Computed values

Formula & Space group & Method & Near-Fermi-level density of states (DOS, window half-width ≈ 0.4 eV) [states/eV per atom] \\
\hline
Se₆TaTe₂W₃ & Pmm2 & rVV10 & 0.282 \\